First-principles data

1. wurtzite AlN [P63mc], Ca on Al's site next to Li on Al's site, charge 0, spin 1/2, about C1 symmetry, nucleus: N with 1 N at 1.39 Å, 2 Al at 1.99 to 2.01 Å, 1 Li at 2.04 Å and 1 Ca at 2.48 Å, with the most spin: r2SCAN on HSE06 geometries (remark: in a test radical the isotropic part was over 25% off the all-electron value) isotropic ¹⁴N hyperfine coupling a 26.9 MHz, axial ¹⁴N hyperfine coupling b (A∥ = a + 2b) 21.5 MHz